Calculated properties

DFT-PBEsol run on Hf6Sb2As, (10-10) film, about 13 Å thick (on the ordered crystal's own axes), with Zr for the outermost Hf finished: work function = 3.93 eV
optB88-vdW run on PtTa2Te2Se4 (C2/m, monoclinic) (remark: doubtful: it includes the strain energy of another functional's geometry) finished: mixing enthalpy with respect to C2/m PtTa2Se6 and C2/m PtTa2Te6 = -15.56 meV per atom
DFT-HSE06 run on Ge7S2Se2Te3 (Cm, monoclinic), Ge_Te^0 (site 2 of 3), 56 atoms per supercell, pure elements as reference (remark: doubtful: it includes the strain energy of another functional's geometry) finished: formation enthalpy = 1.42 eV
AM05 run on Cu3ScIn2O6 (C2/m, monoclinic) finished: ΔHf = -1.48 eV/atom
PET-OMat-S (machine-learned potential) run on Cd6Sn2S4Te3Se (Fmm2, orthorhombic) (remark: doubtful: the cell and its end members may not have kept one structure) finished: mixing enthalpy with respect to Pmm2 Cd3SnS2Se2 and Pmm2 Cd3SnS2Te2 = 2.513 meV per atom
DFT-PBEsol run on Hg3Zn3S4Se2 (Pmm2, orthorhombic), Cu_Zn (site 3 of 3), 1 out of 6 finished: energy of substitution = 1.43 eV
DFT (LDA) run on ZrTiI4 (Cm, monoclinic), two-dimensional (2D) nanosheet, 1L nanosheet finished: E_vac − E_VBM = 4.08 eV
PBEsol+D3(BJ) run on lanthanum lutetium oxide (C2/m, monoclinic) finished: electron effective mass m* = 1.26 m_0
DFT-r2SCAN run on (110)-oriented MnRhTe surface (F-43m, cubic), 8.6 Å thick layer (remark: doubtful: it includes the strain energy of another functional's geometry) finished: surface energy σ = 0.92 J/m2
r2SCAN+D3(BJ) run on Sr5Ir3O12 (P-62m, hexagonal), Ru_Ir, 1 out of 6 finished: spin polarisation in the vicinity of the Fermi level = -7.71 %, net spin magnetic moment per cell = 0.430 μ_B, maximum site-projected spin moment = 1.198 μ_B
DFT-r2SCAN run on Cr2Pt6B (Fm-3m, cubic) finished: atomic volume = 14.5 Å³/atom
DFT-HSE06 run on Ca6ZrSe8 (I4/mmm, tetragonal), Br_Se (6-fold site), 1 out of 16 finished: calculated maximum gap around the Fermi energy = 2.546 eV, calculated energy gap between occupied and unoccupied states = 0.000 eV